Calculated properties

Task: estimate the r²SCAN+rVV10//rev-vdW-DF2 result for CH3C(C)CH2_ads → CH2C(C)CH2_ads + H_ads on aluminum-terminated Al3Ta(110) (remark: the same calculation in rev-vdW-DF2 missed its lab check).
Answer: ETS − EIS, with the adsorbed reactant as initial state 1.50 eV

Task: estimate the r²SCAN ΔSCF on r²SCAN+rVV10 geometries result for a C atom (bonded to 2 O and C) of intact adsorbed EtCOOH on pristine Cu(111) (coverage 1.14 per nm²) (remark: its lab check passed, but had no case like this).
Answer: binding energy Eb of the carbon 1s level with respect to the Fermi energy after calibration to one experimental line 287.79 eV

Q: What does a collision-limit estimate on ωB97M-V//PBE0-D3(BJ) give for the gas-phase reaction Co(acac)(cod) → Co(acac) + cod (acac: acetylacetonato, cod: 1,5-cyclooctadiene) (remark: not checked against measurements; the functionals disagree widely; a ground state's spin is unsure)?
A: The upper bound on log10(k∞/s⁻¹) at 200 °C is -1.8, the upper bound on log10(k∞/s⁻¹) at 300 °C is 1.9 and the upper bound on log10(k∞/s⁻¹) at 400 °C is 4.5.

Task: estimate the PBEsol result for anatase TiO2 co-doped with 1 Al on Ti and 1 F on O sites per 8 formula units (lowest arrangement found, stress-free) (remark: the same calculation in r2SCAN+rVV10 missed its lab check; these methods wrongly put other TiO2 phases below rutile).
Answer: ΔE vs. rutile -26.0 meV per formula unit

Q: What does rev-vdW-DF2//r²SCAN+rVV10 give for the reaction O-H* + (O)2TiCl2* → (O)3TiCl* + HCl (later ligand exchange; following O-H* + TiCl4 → O-TiCl3* + HCl and then O-H* + O-TiCl3* → (O)2TiCl2* + HCl; the grafted Ti is bonded to two O of the surface) on hydroxylated anatase TiO2(001), OH_t density = 4.7 nm⁻² (t = terminal) (1.28 nm² cell) (remark: r2SCAN+rVV10 missed its lab check on barriers; may be largely strain)?
A: The activation energy is 1.04 eV and the reverse barrier height with respect to an intermediate is 0.47 eV.

Q: What does harmonic transition-state theory on optB88-vdW//rev-vdW-DF2 give for the dissociation of adsorbed CH3C(CH3)NC(CH3)N into adsorbed CH3C(CH2)NC(CH3)N and H on the Al/Ni-terminated NiAl(110) surface (remark: the same calculation in rev-vdW-DF2 missed its lab check on barriers)?
A: The lg(k_fwd/s⁻¹) at 200 °C is 7.1, the lg(k_fwd/s⁻¹) at 300 °C is 8.1, the lg(k_fwd/s⁻¹) at 400 °C is 8.8 and the log10 of the reverse rate coefficient in s⁻¹ per surface site at 300 °C, for unit coverages of the reacting species is 6.7.

Q: What does PBE0-D3(BJ)//ωB97X-D3(BJ) give for gaseous CoH2Cl (name: chlorodihydridocobalt) (remark: not checked against measurements; a ground state's spin is unsure; a species has a lower, rearranged form)?
A: The adiabatic ionization energy (AIE) including structural rearrangement of the cation is 6.68 eV, the VEA is 1.79 eV and the adiabatic EA is 3.53 eV.

Q: What does RPBE//r²SCAN+rVV10 give for hydroxylated m-ZrO2(-111) [4.5 bridging OH nm⁻², 4.5 OH nm⁻² → Br] (1.33 nm² cell)?
A: The vacuum-level shift ΔE_vac from the unmodified surface, with the slab-interior potential as reference is 1.61 eV.